Calculated properties

| formula | symmetry | case | functional | remark | result |
|---|---|---|---|---|---|
| Ru | P63/mmc | randomly placed Zr atoms on Ru sites, 3.1 per 100 lattice sites | GGA-PBEsol | - | closest Zr···Zr contact 2.79 Å; d_min(Zr–Ru) 2.60 Å; closest Ru···Ru contact 2.54 Å |
| polar orthorhombic (Pca21) HfO2 with La on 6.25% of the cation sites and compensating vacancies on 1.56% of the O sites | - | (111) film at -3% biaxial strain, one quasi-random Hf30La2O63 cell, uniform polarization reversal with the polar and spacer layers swapping roles | GGA-PBEsol | the same calculation in r2SCAN+rVV10 missed its lab check; real films switch at far lower fields | theoretical intrinsic coercivity from the steepest slope of the polarization-reversal path, forward 8.3 MV/cm; intrinsic coercive field for backward switching, from the steepest slope of the energy path 6.3 MV/cm |
| Cl-terminated Si(111) (one Cl per surface Si atom) | - | one impact of a neutral 50 eV Ar atom, vertical incidence, aimed 0.1 Å from the highest Si, line passing 0.10 Å from an Cl at z = +2.1 Å and 0.10 Å from an Si at z = 0 (z up from the top), slab 0 K, at the projectile's peak force | RPBE on r²SCAN geometries | not checked against measurements; one trajectory, not a mean | relative potential energy (reference: substrate at rest, projectile far from the surface) 26.84 eV |
| alpha-Sb2Te3 | - | Cr at an interstitial site | HSE | an unsure finite-size correction; a lower state may be missing; spin-orbit coupling matters here, and is left out; less sure for a partly filled d or f shell; a charge may not be stable; this method missed its lab check | (2+/+) CTL above the VBM 0.17 eV |
| amorphous Ga-Zn-O with Ga:Zn = 5:1 | - | O atom (bonded to 3 Ga; 1.85 Å from the defect) at an O vacancy (charge +2; the missing O was bonded to 3 Ga; nearest metals Ga at 1.8 Å, Ga at 1.9 Å, Ga at 2.6 Å, Ga at 3.2 Å and Ga at 3.3 Å) | r²SCAN | not checked against measurements; a learned potential made the glass; includes a lasting rearrangement of the glass; without the cell's charged background, about 0.2 eV higher per unit of positive charge; with the core hole its sign may differ | initial-state O 1s core-level shift (CLS) from the mean O binding energy in the defect-free film 0.02 eV; initial-state O 1s core-level binding energy shift relative to the same atom in the defect-free structure -0.10 eV |
| (10-10) surface of β-phase Si3N4, originally clean, then O-substituted (2 N replaced by 3 O, 0.8 per nm²) | - | recoil ejection of Si from the surface, outward normal recoil of Si (3 Si-N, 1 Si-O surface bonds, depth 2.20 Å below the top atom), cell area 1.32 nm², 0 K | PBEsol on r²SCAN geometries | not checked against measurements | vertical dissociation energy for removing a neutral silicon atom at fixed geometry 17.04 eV |
| gaseous AlMe2(iPr-amd) | - | name: (N,N'-diisopropylacetamidinato)dimethylaluminium | ωB97M-V//ωB97X-D3(BJ) | the ion is at best metastable | root-mean-square (RMS) radius of the orbital occupied by the extra electron in the geometry-optimized anion 2.0 Å |
| gas-phase dissociative ionization e⁻ + MnCp(CO)2(N2) → Mn(CO)2(N2) + Cp⁺ + 2 e⁻ | - | - | PBE0-D3(BJ)//ωB97X-D3(BJ) | the double hybrid and the other functionals disagree | thermochemical threshold Eth(0 K) 12.26 eV |
| reaction Hf(MeCp)2(NH)* → Hf(MeCp)2* + NH* on Hf/N-terminated HfN(100) | - | - | harmonic transition-state theory on rev-vdW-DF2 | this method missed its lab check on barriers; the barrier may be far too high, as the path may not begin at the reactant's lowest pose | log10 of the reverse rate coefficient in s⁻¹ per surface site at 300 °C, for unit coverages of the reacting species 8.5 |
| amorphous GeSe2 network | - | one HCl molecule | PBE0-D3(BJ) on r²SCAN+rVV10 geometries | not checked against measurements; a learned potential made the glass; in some cells the gas only turns or shifts at the saddle, or the barrier is only a lower bound for its path, or a lower path may be missing, or the top is approximate, as no saddle converged, or one of the path's saddles is unconfirmed, so the barrier may be too low | activation energy for permeation, from the gas phase to the top of the easiest path through the glass (median of 5 cells) 0.40 eV |
| reaction in water from reactants H3PO4 and Ge(OH)(SiH3)3 to products H2O and P(O)(OH)2(OGe(SiH3)3) | - | 1 M undissociated species in pure water, implicit solvent only | r²SCAN-D4/SMD//B3LYP-D4 | checked against only a few measurements | reaction Gibbs energy ΔrG at 25 °C -12.1 kJ/mol |
| TS3 for V–O bond cleavage in VO(OH)2-OVO(OH)2 (V2O5 cluster model) by aqueous HF2⁻ | - | 3 further explicit waters, etchant at 1 mol/L, a path on which the metal first binds the new group; at this point: H transfer | ωB97M-V/SMD//B3LYP-D4 | - | V-O WBO (bond to leaving group) 0.31; IAO charge on the central V atom 1.49 e; IAO partial charge of the leaving oxygen atom -0.77 e |
| amorphous In-Zn-O with In:Zn = 1:5 | - | Zn atom (bonded to 4 O; to 5 O without the defect; 3.32 Å from the defect) at an O vacancy holding two H (charge 0; as two H on metals; the missing O was bonded to 2 In and 2 Zn; nearest metals Zn at 1.9 Å, In at 2.2 Å, In at 2.5 Å, Zn at 2.7 Å and Zn at 3.6 Å) | r²SCAN | such values missed their lab check; a learned potential made the glass | ⁶⁷Zn C_Q 25.9 MHz; EFG asymmetry parameter η 0.27 |
| HF2⁻-induced splitting of AlCl2(H2O)-NHAl(OH)2(H2O) (AlN model cluster) at its Al–N bond under aqueous conditions | - | plus 3 explicit H2O, etchant conc. 1 M, route beginning with attachment of the incoming group to the metal | r²SCAN-D4/SMD//B3LYP-D4 | this method missed its lab check; includes the metal's uptake of water; the metal may hold too few waters; forms with a further bridge, which can be much lower, were left out | Gibbs free energy of the product complex relative to the separated reactants at 25 °C -113.7 kJ/mol |
| MgZn3Se4 | P-43m | P substituting for Mg, ordered alloy | HSE | - | ZPL energy for hole capture by the 0 charge state 1.76 eV; Franck–Condon shift for hole capture at charge 0 0.98 eV; mean energy of the phonons coupled to hole capture by a centre of charge 0 19 meV; S (Huang–Rhys, lower bound) for h⁺ capture at q = 0 53.0; classical barrier ΔEb for non-radiative hole capture in the 0 charge state 0.15 eV; PL peak position for radiative hole capture by the 0 charge state 0.78 eV |
| O-deficient orthorhombic Pca2_1 Hf0.5Zr0.5O2 with uncompensated vacancies on 3.12% of the O sites | - | film orientation (111), biaxial strain 0%, one Hf16Zr16O62 SQS, switching path: uniform, polar ↔ spacer layer swap | GGA-PBEsol | the same calculation in r2SCAN+rVV10 missed its lab check; real films switch at far lower fields | theoretical intrinsic coercivity from the steepest slope of the polarization-reversal path, forward 14.9 MV/cm; intrinsic coercive field for backward switching, from the steepest slope of the energy path 11.3 MV/cm |